Simulation summary

Within r2SCAN, Ge5Si2C (Cmm2) is found to have an average volume per atom of 19 Å³ per atom. trigonal MnFe2Ni (P3m1, no. 156) was studied in MEAM (force field), where its average volume per atom equals 12 Å³ per atom.